Simulation summary

NiPt(BO3)2 (space group R-3) by r2SCAN+U -> width of the fully spin-polarized energy window below the VBM 0.01 eV, opposite-spin conduction band edge above the CBM 0.13 eV
orthorhombic EuUO₃ (space group Pnma) by r2SCAN+U -> width of the fully spin-polarized energy window below the VBM 3.68 eV, opposite-spin conduction band edge above the CBM 1.06 eV